At the DFT (r2SCAN) level, Co2Rh4GaAl (P4/mmm) shows a mean Bader charge on cobalt atoms of 0.45 e, a mean Bader charge on rhodium atoms of -0.89 e, a mean Bader charge on gallium atoms of 0.61 e and a mean Bader charge on aluminum atoms of 2.03 e.
According to DFT (r2SCAN), Al5Y6Li (Cmmm) has a mean Bader charge on lithium atoms of 0.82 e, a mean Bader charge on yttrium atoms of 1.31 e and a mean Bader charge on aluminum atoms of -1.74 e.
According to r2SCAN+rVV10, Sc7CoBr12 (R-3) has a mean Bader charge on cobalt atoms of -2.75 e, a mean Bader charge on scandium atoms of 1.63 e and a mean Bader charge on bromine atoms of -0.72 e.
At the DFT (r2SCAN) level, SrHClF2 (P21/m) shows a mean Bader charge on strontium atoms of 1.70 e, a mean Bader charge on hydrogen atoms of 0.75 e, a mean Bader charge on chlorine atoms of -0.80 e and a mean Bader charge on fluorine atoms of -0.82 e.
At the r2SCAN+U level, Ti8Gd7O26 (P1) shows a mean Bader charge on gadolinium atoms of 2.17 e, a mean Bader charge on titanium atoms of 2.34 e and a mean Bader charge on oxygen atoms of -1.30 e.
According to r2SCAN+U, SnMn3O6 (Pc) has a mean Bader charge on manganese atoms of 1.73 e, a mean Bader charge on tin atoms of 2.55 e and a mean Bader charge on oxygen atoms of -1.29 e.
At the DFT (r2SCAN) level, Ga3IrNi2Ti3 (P-62m) shows a mean Bader charge on titanium atoms of 1.36 e, a mean Bader charge on nickel atoms of -1.08 e, a mean Bader charge on iridium atoms of -1.46 e and a mean Bader charge on gallium atoms of -0.16 e.
According to r2SCAN+rVV10, Ag2TeSe2 (C2/m) has a mean Bader charge on silver atoms of 0.29 e, a mean Bader charge on tellurium atoms of 0.40 e and a mean Bader charge on selenium atoms of -0.49 e.
According to DFT (r2SCAN), CuNi2Sc2 (P4/mbm) has a mean Bader charge on scandium atoms of 1.53 e, a mean Bader charge on nickel atoms of -1.21 e and a mean Bader charge on copper atoms of -0.64 e.
At the r2SCAN+rVV10 level, K5CoO2S (P4/mmm) shows a mean Bader charge on potassium atoms of 0.78 e, a mean Bader charge on cobalt atoms of 0.29 e, a mean Bader charge on oxygen atoms of -1.33 e and a mean Bader charge on sulfur atoms of -1.57 e.
At the DFT (r2SCAN) level, alpha-stannous fluoride (C2/c) shows a mean Bader charge on tin atoms of 1.60 e and a mean Bader charge on fluorine atoms of -0.80 e.
At the DFT (r2SCAN) level, TiGa2BaO6 (C2/c) shows a mean Bader charge on barium atoms of 1.62 e, a mean Bader charge on gallium atoms of 1.95 e, a mean Bader charge on titanium atoms of 2.23 e and a mean Bader charge on oxygen atoms of -1.29 e.
According to DFT (r2SCAN), Rh2TiP12 (C2/c) has a mean Bader charge on titanium atoms of 1.49 e, a mean Bader charge on rhodium atoms of 0.04 e and a mean Bader charge on phosphorus atoms of -0.13 e.
According to r2SCAN+rVV10, CH5ClN6 (P21/c) has a mean Bader charge on carbon atoms of 1.62 e, a mean Bader charge on hydrogen atoms of 0.52 e, a mean Bader charge on nitrogen atoms of -0.58 e and a mean Bader charge on chlorine atoms of -0.75 e.
According to DFT (r2SCAN), GaMnTaC (P63mc) has a mean Bader charge on tantalum atoms of 1.39 e, a mean Bader charge on manganese atoms of 0.88 e, a mean Bader charge on gallium atoms of -0.49 e and a mean Bader charge on carbon atoms of -1.77 e.
At the r2SCAN+rVV10 level, C12H20Cl2ORuS (P-1) shows a mean Bader charge on ruthenium atoms of 0.89 e, a mean Bader charge on hydrogen atoms of 0.07 e, a mean Bader charge on carbon atoms of -0.08 e, a mean Bader charge on oxygen atoms of -1.35 e, a mean Bader charge on sulfur atoms of 1.34 e and a mean Bader charge on chlorine atoms of -0.62 e.